When an In atom (bonded to 5 O; 2.72 Å from the defect) at an O vacancy (charge +2; the missing O was bonded to 1 In, 1 Ga and 1 Zn; nearest metals Zn at 2.2 Å, Ga at 2.5 Å, In at 2.7 Å, Ga at 3.2 Å and In at 3.4 Å) in a-InGaZnO4 (cooling rate 3 K/ps) is calculated with r²SCAN (remark: not checked against measurements; a learned potential made the glass; without the cell's charged background, about 0.2 eV higher per unit of positive charge; with the core hole its sign may differ), the initial-state In 1s binding energy relative to the average for indium in the defect-free film is 0.34 eV and the In 1s binding energy shift without final-state effects, relative to the same atom in the absence of the defect is 0.39 eV.